hydroxylated (0001) surface of α-Al2O3 at a bridging OH coverage of 15.3 nm⁻², band of the bend of OH bonded to two Al (mixed with the rock of CH3 bonded to Si; the lower in wavenumber of 2 such; 2 modes per cell) at the reacting site before the step O-H* + O-SiMe2(NMe2)* → (O)2SiMe2* + HNMe2 (earlier: SiMe2(NMe2)2 binds at O-H and loses NMe2 as HNMe2), simulation cell of 1.4 nm² / r2SCAN+rVV10 (remark: such values missed their lab check in r2SCAN+rVV10) / harmonic wavenumber (intensity-weighted mean) 852 cm-1
1L GaInSe3 (α-In2Se3 prototype, bottom→top Se-Ga-Se-In-Se), polarization-flipped form with the fourfold metal on top, at the lattice of the polar form with the fourfold metal at the bottom / DFT (LDA) (remark: not checked against measurements) / energy relative to the polar form 357.70 meV per 5-atom cell / electrostatic potential step (vacuum above minus below) 1.087 V
diamond-structure Si (Fd-3m) in which V replaces 0.781% of the atoms (N_V = 3.9×10²⁰ cm⁻³), regularly spaced neutral dopants, constrained to the pristine r2SCAN cell, no SO coupling / LAK on r2SCAN geometries (remark: not checked against measurements; its carriers are neither clearly free nor bound; the valence band edge is ill-defined) / mean energy of the majority-spin V d level in the conduction band (above the valence band edge) 1.63 eV / bottom of the majority-spin V d level in the conduction band (above the valence band edge) 1.35 eV / top of the majority-spin V d level in the conduction band (above the valence band edge) 2.07 eV / filling of the majority-spin V d level in the conduction band 0.0 % / share on V of the majority-spin V d level in the conduction band 42 %
reaction IrCp(CO)2* + O* → IrCp(CO)* + CO2* on Ir(111) precovered with 7.4 O per nm², A = 1.61 nm² / optB88-vdW//rev-vdW-DF2 (remark: the same calculation in rev-vdW-DF2 missed its lab check on clean surfaces' barriers; the barrier may be far too high, as the path may not begin at the reactant's lowest pose) / activation barrier from the separately adsorbed reactants 1.07 eV
In-Zn-O in the amorphous phase (In:Zn at. ratio 1:1), O atom (bonded to 2 In and 2 Zn; 3.15 Å from the defect) at an O vacancy (charge 0; the missing O was bonded to 1 In and 3 Zn; nearest metals In at 1.9 Å, Zn at 2.0 Å, Zn at 2.3 Å, Zn at 2.4 Å and In at 2.9 Å) / DFT-r2SCAN (remark: such values missed their lab check; a learned potential made the glass; it may ionize in a larger cell; the sign means little, as η is near 1) / quadrupole coupling C_Q of ¹⁷O -1.65 MHz / field-gradient asymmetry η 0.92
a-InGaZnO (In:Ga:Zn = 10:1:1), H atom (of a hydroxyl; nearest O at 0.988 and 1.80 Å; its O has Zn at 2.14 Å (which has 4 O), In at 2.24 Å (6 O), In at 2.38 Å (6 O)) at interstitial H (charge -1; as a hydroxyl; nearest metals In at 2.6 Å, In at 2.6 Å, In at 2.8 Å, In at 2.9 Å and Zn at 2.9 Å) / LAK on r2SCAN geometries (remark: such values missed their lab check, which had only other elements; a learned potential made the glass; metals trap two of the electrons, and in HSE06 such forms are almost never as stable as charge +1; includes a lasting rearrangement of the glass) / quadrupole coupling C_Q of ²H 0.222 MHz / field-gradient asymmetry η 0.06
gas-phase ion-pair formation e⁻ + ZnMe(NC4H8) → ZnMe⁻ + NC4H8⁺ (rearranged) + e⁻, ligand: pyrrolidino / CCSD(T)//ωB97X-D3(BJ) (remark: not checked against measurements) / thermochemical threshold energy at 0 K 7.55 eV
a-InGaZnO (In:Ga:Zn = 2:1:1), O atom (bonded to 2 In and 1 Ga; 3.51 Å from the defect) at an O vacancy holding two H (charge 0; as two H on metals; the missing O was bonded to 3 In; nearest metals In at 1.9 Å, In at 2.1 Å, In at 2.3 Å, In at 3.1 Å and Ga at 3.4 Å) / LAK on r2SCAN geometries (remark: such values missed their lab check; a learned potential made the glass) / quadrupole coupling C_Q of ¹⁷O 5.17 MHz